DFT results

## InCoAgF6 (space group P-31c, No. 163)
r2SCAN+U results
calculated least direct gap: 2.09 eV

## NbKCsCl6 (space group P-31c, No. 163)
hybrid DFT (HSE06) results
calculated least direct gap: 1.66 eV

## CuSm2BaO5 (space group Pnma, No. 62)
r2SCAN+U results
remark: 4f levels left out
calculated least direct gap: 2.14 eV

## SnCe2Br8 (space group C2/m, No. 12)
hybrid DFT (HSE06) results
calculated least direct gap: 3.32 eV

## WTaMnO6 (space group P42nm, No. 102)
r2SCAN+U results
calculated least direct gap: 1.83 eV
calculated band gap with spin-orbit coupling: 1.62 eV

## NiCoCrO4 (space group P41)
hybrid DFT (HSE06) results
calculated least direct gap: 3.23 eV

## Ba2BO3Br (space group P-3m1, No. 164)
hybrid DFT (HSE06) results
calculated least direct gap: 4.89 eV
calculated band gap with spin-orbit coupling: 4.89 eV

## CuGd2RbS4 (space group Cmcm, No. 63)
hybrid DFT (HSE06) results
calculated least direct gap: 2.09 eV

## AlLiCs2Sb2 (space group Ibam, No. 72)
hybrid DFT (HSE06) results
calculated least direct gap: 1.68 eV
calculated band gap with spin-orbit coupling: 1.40 eV
calculated least direct gap with spin-orbit coupling: 1.48 eV

## PdTl3F6 (space group I4/m, No. 87)
hybrid DFT (HSE06) results
calculated least direct gap: 2.07 eV

## C2H2O4 (space group P21/c)
r2SCAN+rVV10 results
calculated least direct gap: 3.88 eV

## Rb2OsF6 (space group I4/mmm)
DFT (r2SCAN) results
calculated least direct gap: 0.77 eV
calculated band gap with spin-orbit coupling: 0.35 eV

## V2MgO4 (space group P1, No. 1)
hybrid DFT (HSE06) results
calculated least direct gap: 2.56 eV

## Mn2CaRb3Cl9 (space group P-3m1, No. 164)
hybrid DFT (HSE06) results
calculated least direct gap: 5.80 eV

## CsCuNpTe3 (space group Cmcm)
hybrid DFT (HSE06) results
calculated least direct gap: 1.47 eV

## Ho3Ga5O12 (space group Ia-3d)
hybrid DFT (HSE06) results
remark: 4f levels left out
calculated least direct gap: 5.31 eV

## CaTl2KCl5 (space group Cmc21, No. 36)
r2SCAN+rVV10 results
calculated least direct gap: 3.78 eV
calculated band gap with spin-orbit coupling: 3.17 eV

## LaLi3As2 (space group P-3m1, No. 164)
hybrid DFT (HSE06) results
calculated least direct gap: 1.38 eV
calculated band gap with spin-orbit coupling: 0.81 eV

## ScRaF5 (space group Cmcm, No. 63)
hybrid DFT (HSE06) results
calculated least direct gap: 7.68 eV
calculated band gap with spin-orbit coupling: 7.59 eV
calculated least direct gap with spin-orbit coupling: 7.59 eV

## C24H24Cu2N6O12 (space group P-1, No. 2)
hybrid DFT (HSE06) results
calculated least direct gap: 3.93 eV

## Mg3Rb4Cl10 (space group I4/mmm, No. 139)
hybrid DFT (HSE06) results
calculated least direct gap: 6.38 eV
calculated band gap with spin-orbit coupling: 6.00 eV

## chromous hydrazine sulfate (space group P-1, No. 2)
hybrid DFT (HSE06) results
calculated least direct gap: 4.39 eV

## Cs4H2BrF (space group Imma, No. 74)
hybrid DFT (HSE06) results
calculated least direct gap: 4.16 eV
calculated band gap with spin-orbit coupling: 4.08 eV

## Sn2NdBaS6 (space group Pmc21, No. 26)
hybrid DFT (HSE06) results
remark: 4f levels left out
calculated least direct gap: 0.97 eV
calculated band gap with spin-orbit coupling: 0.97 eV
calculated least direct gap with spin-orbit coupling: 0.97 eV